DFT results

Zn5Al6SiO16 (P2/m, No. 10); HSE06; net magnetic moment μ 0.00 Bohr magnetons per atom
Ag3Ga2P3 (Pm); r2SCAN+rVV10; net magnetic moment μ 0.00 Bohr magnetons per atom
cadmium zinc iron sulfide Cd2Zn5Fe2S10 (P-4, No. 81); r2SCAN+rVV10; net magnetic moment μ 0.00 Bohr magnetons per atom
silver titanium sulfide Ag5TiS4 (P-1, No. 2); r2SCAN+rVV10 (remark: the magnetic order is undecided); net magnetic moment μ 0.07 Bohr magnetons per atom
intermetallic TiMo6Mn (R-3m, No. 166); PBEsol (remark: the magnetic order is undecided); net magnetic moment μ 0.04 Bohr magnetons per atom
nickel copper silicide NiCuSi2 (Cmcm, No. 63); r²SCAN; net magnetic moment μ 0.00 Bohr magnetons per atom
tungsten silicide WSi3 (P2_1/m, No. 11); r²SCAN; net magnetic moment μ 0.00 Bohr magnetons per atom
molybdenum carbide MoC2 (P321, No. 150); r²SCAN; net magnetic moment μ 0.00 Bohr magnetons per atom
ruthenium tungsten oxide RuWO4 (P2/c, No. 13); r2SCAN+rVV10; net magnetic moment μ 0.00 Bohr magnetons per atom
titanium tin oxide Ti2SnO6 (Pca2_1, No. 29); r2SCAN+rVV10; net magnetic moment μ 0.00 Bohr magnetons per atom
InBH4 (Cmcm, No. 63); r²SCAN; net magnetic moment μ 0.00 Bohr magnetons per atom
erbium scandium oxide ErScO3 (Pnma, No. 62); HSE06 (remark: 4f moments left out); net magnetic moment μ 0.00 Bohr magnetons per atom
CuSc2Te2F4 (Pmma, No. 51); r²SCAN; net magnetic moment μ 0.00 Bohr magnetons per atom
europium platinum titanium telluride EuPtTiTe5 (Cmc2_1, No. 36); r²SCAN (remark: the magnetic order is undecided); net magnetic moment μ 0.88 Bohr magnetons per atom
Mg3BiAs2P (P-3m1, No. 164); r2SCAN+rVV10; net magnetic moment μ 0.00 Bohr magnetons per atom
LaSc2Ge3 (C2/c); r²SCAN; net magnetic moment μ 0.00 Bohr magnetons per atom
copper iron rhodium oxide Cu5FeRh6O13 (Pmn2_1, No. 31); r2SCAN+U; net magnetic moment μ 0.00 Bohr magnetons per atom
CrBi3As (P4/nmm); r2SCAN+rVV10; net magnetic moment μ 0.00 Bohr magnetons per atom
Li2AgSiO4 (I-42m, No. 121); r²SCAN; net magnetic moment μ 0.00 Bohr magnetons per atom
intermetallic Mg3Ru2In5 (Cm, No. 8); r²SCAN; net magnetic moment μ 0.00 Bohr magnetons per atom
Mg2O(CN2) (P63/mmc); r2SCAN+rVV10; net magnetic moment μ 0.00 Bohr magnetons per atom
bismuth copper nickel oxide BiCuNi2O6 (P-1, No. 2); r2SCAN+U+rVV10; net magnetic moment μ 0.10 Bohr magnetons per atom
CuHgPCl (I4_1/amd, No. 141); r2SCAN+rVV10; net magnetic moment μ 0.00 Bohr magnetons per atom
BaCo4N2 (P-1); r²SCAN (remark: the magnetic order is undecided); net magnetic moment μ 1.08 Bohr magnetons per atom